1. layered hexagonal (held flat) GaN with Sc on 25% of the cation sites, clamped to the wurtzite phase's (0001) plane at 0% biaxial strain, one quasi-random Ga36Sc12N48 cell: HSE06 on r²SCAN+rVV10 geometries (remark: not checked against measurements) ΔE relative to the wurtzite film 392.2 meV per formula unit
2. copper dialuminide (CuAl2) (I4/mcm), neutral vacancy on the Al sublattice, chemical potentials bounded by the elemental phases or spontaneous vacancy formation, competing compounds not considered: optB86b-vdW on r²SCAN geometries (remark: not checked against measurements) E_f (Cu-rich) 1.16 eV, E_f (Al-rich) 1.39 eV
3. tetragonal (P42/nmc) Hf0.5Zr0.5O2 doped with Sc on 6.25% of the cation sites, with compensating vacancies on 1.56% and uncompensated vacancies on 3.12% of the O sites, fully relaxed, single Hf15Zr15Sc2O61 SQS: r²SCAN+rVV10 (remark: not checked against measurements; the tetragonal cell is distorted, and is tetragonal only on average) mean electronic dielectric constant 5.28
4. gas-phase reaction SiMe(OH)3 → Si(OH)3 + Me: CCSD(T)//PBE0-D3(BJ) ΔH_diss(298 K) of the bond 405.5 kJ mol⁻¹
5. the first intermediate in the aqueous cleavage of the Si-N bond of Si(NHSiH3)(OSiH3)(OH)-NHSiH3 (a cluster model of silicon oxynitride) by HF2⁻, 3 further explicit waters, etchant at 1 mol/L, associative path; at this point: adduct: B3LYP-D4/C-PCM r(Si–N_leaving) 1.737 Å, Si–F bond distance (new bond) 1.782 Å, bond angle between the newly attached and departing groups 89 deg
6. Si(100)-2×1 saturated with one OH and one H per dimer (OH groups aligned on one side of the row), band of the Si-O stretch of O bonded to Hf and Si (mixed with the Hf-O stretch of O bonded to Hf and Si; one mode per cell) at the reacting site after the step O-H* + HfCl4 → O-HfCl3* + HCl, computational cell 1.2 nm² in area: PBEsol (remark: not checked against measurements; the product may have lower forms) IR band intensity per simulation cell (electric field along the surface normal) 200 km/mol
7. the gas-phase dissociation TeH(SiMe3)⁺ → TeH + SiMe3⁺: ωB97M-V//ωB97X-D3(BJ) (remark: not checked against measurements) energy change on dissociation at 0 K 1.09 eV
8. O vacancy holding two H in amorphous InGaZnO4, EF = CBM, chemical-potential references ½O2, ½H2: r2SCAN (remark: a learned potential made the glass; not checked against measurements; some of its traps are shallow in r2SCAN, and may ionise in a larger cell) site-to-site standard deviation of the formation energy in charge state 0 0.43 eV